CdZnS2 in P-4m2 by AM05+U (remark: doubtful: it includes the strain energy of another functional's geometry) => total energy with respect to the R3m structure -20.39 meV atom⁻¹
gallium selenide (GaSe) in Fm-3m, no. 225 by r2SCAN+rVV10 (remark: doubtful: it includes the strain energy of another functional's geometry) => total energy with respect to the R3m structure 258.8 meV atom⁻¹
2H-SiC in P63mc, no. 186, wurtzite starting geometry by Tersoff (force field) => total energy with respect to the R3m structure 0.00 meV atom⁻¹
cubic LiNbO3 by MACE-MPA-0 (machine-learned potential) => total energy with respect to the R3m structure 93.84 meV atom⁻¹
cubic PbTiO3 in Pm-3m, no. 221 by PBE+U => total energy with respect to the R3m structure 4.60 meV atom⁻¹
KNbO3 in C2/m by vdW-DF-C09 (remark: doubtful: it includes the strain energy of another functional's geometry) => total energy with respect to the R3m structure 137.7 meV atom⁻¹
tin germanide (SnGe) in F-43m, no. 216 by MACE-MPA-0 (machine-learned potential) => total energy with respect to the R3m structure -51.59 meV atom⁻¹
SiSn in P63mc, no. 186, initial space group P63mc, form 2 by PET-MAD-S 1.6 (machine-learned potential) => total energy with respect to the R3m structure 2.32 meV atom⁻¹
zinc-blende ZnS in F-43m by r²SCAN => total energy with respect to the R3m structure -1.07 meV atom⁻¹
Cd2SeTe in P3m1 by MS2 => total energy with respect to the R3m structure 1.59 meV atom⁻¹
strontium titanium oxide (SrTiO3) in Amm2, no. 38 by MACE-MPA-0 (machine-learned potential) => total energy with respect to the R3m structure 0.17 meV atom⁻¹
GeTe in F-43m by PET-OMat-S (machine-learned potential) => total energy with respect to the R3m structure 264.3 meV atom⁻¹
orthorhombic BaTiO3 by LDA => total energy with respect to the R3m structure 0.16 meV atom⁻¹
BiSb in P63mc by GGA-PBE (remark: doubtful: it includes the strain energy of another functional's geometry) => total energy with respect to the R3m structure 134.4 meV atom⁻¹
orthorhombic GeSe by LDA => total energy with respect to the R3m structure 28.81 meV atom⁻¹
indium gallium oxide (InGaO2) in P63/mmc, no. 194 by rev-vdW-DF2 => total energy with respect to the R3m structure -153.1 meV atom⁻¹
CuAu-ordered GaAlN2 in P-4m2 by MACE-MPA-0 (machine-learned potential) => total energy with respect to the R3m structure -0.73 meV atom⁻¹
cadmium manganese telluride (CdMnTe2) in P4/mmm, no. 123 by GGA-PBE (remark: not the ground state) => total energy with respect to the R3m structure 131.8 meV atom⁻¹, ν_VRH 0.295, polycrystalline longitudinal elastic wave velocity vl 3.501 km/s, S-wave velocity of the polycrystalline material 1.888 km/s, ΘD (elastic) 209.8 K
Pb2SSe in P4/mmm, no. 123 by LDA (remark: doubtful: it includes the strain energy of another functional's geometry) => total energy with respect to the R3m structure -289.2 meV atom⁻¹